[BEEF-vdW] Li2SrTiO4 in I-42m: single-crystal elastic constant C13 = 46.23 GPa, single-crystal elastic constant C33 = 87.39 GPa, single-crystal elastic constant C44 = 32.88 GPa, Poisson's ratio (Voigt–Reuss–Hill average) = 0.293, longitudinal sound speed in the polycrystalline material = 5.896 km s⁻¹, S-wave velocity of the polycrystalline material = 3.189 km s⁻¹
[r2SCAN] ScCuMnGe2 in I-4m2: single-crystal elastic constant C13 = 74.81 GPa, single-crystal elastic constant C33 = 181.9 GPa, single-crystal elastic constant C44 = 41.62 GPa, maximum spin magnetic moment on a single atom = 3.521 μB, Poisson's ratio (Voigt–Reuss–Hill average) = 0.309, longitudinal sound speed in the polycrystalline material = 5.037 km s⁻¹
[PBEsol] Cs2AgI in R3m: single-crystal elastic constant C13 = 6.01 GPa, single-crystal elastic constant C33 = 15.10 GPa, single-crystal elastic constant C44 = 5.65 GPa, Poisson's ratio (Voigt–Reuss–Hill average) = 0.322, longitudinal sound speed in the polycrystalline material = 1.763 km s⁻¹, S-wave velocity of the polycrystalline material = 0.904 km s⁻¹
[PBEsol] HfTiCu in I4mm: single-crystal elastic constant C13 = 109.4 GPa, single-crystal elastic constant C33 = 178.1 GPa, single-crystal elastic constant C44 = 79.12 GPa, Poisson's ratio (Voigt–Reuss–Hill average) = 0.306, longitudinal sound speed in the polycrystalline material = 4.662 km s⁻¹, S-wave velocity of the polycrystalline material = 2.465 km s⁻¹
[PBEsol] TiCu2Ag in P4mm: single-crystal elastic constant C13 = 135.2 GPa, single-crystal elastic constant C33 = 166.3 GPa, single-crystal elastic constant C44 = 84.78 GPa, isotropically averaged Drude plasma energy = 5.185 eV, in-plane Drude plasma frequency = 5.491 eV, intraband plasma frequency ωp (E ∥ c) = 4.512 eV
[PBEsol] Sr3Mg2Cu2As4 in P-3m1: single-crystal elastic constant C13 = 28.84 GPa, single-crystal elastic constant C33 = 89.85 GPa, single-crystal elastic constant C44 = 40.96 GPa, Poisson's ratio (Voigt–Reuss–Hill average) = 0.210, longitudinal sound speed in the polycrystalline material = 4.830 km s⁻¹, S-wave velocity of the polycrystalline material = 2.925 km s⁻¹
[PBEsol] CdGa2SiAs4 in I-42m: single-crystal elastic constant C13 = 51.36 GPa, single-crystal elastic constant C33 = 98.20 GPa, single-crystal elastic constant C44 = 49.36 GPa, Poisson's ratio (Voigt–Reuss–Hill average) = 0.265, longitudinal sound speed in the polycrystalline material = 4.770 km s⁻¹, S-wave velocity of the polycrystalline material = 2.696 km s⁻¹
[HSE06] SrGaAlTe4 in P4/nbm: single-crystal elastic constant C13 = 12.70 GPa, single-crystal elastic constant C33 = 67.49 GPa, single-crystal elastic constant C44 = 16.07 GPa, Poisson's ratio (Voigt–Reuss–Hill average) = 0.241, longitudinal sound speed in the polycrystalline material = 3.038 km s⁻¹, S-wave velocity of the polycrystalline material = 1.776 km s⁻¹